[PET-OMat-S (machine-learned potential)] MgCo6Si4Ge2 (No. 156) (remark: doubtful: the cell and its end members may not have kept one structure): mixing energy relative to MgCo6Ge6 and MgCo6Si6 in the P6/mmm structure = 0.389 meV atom⁻¹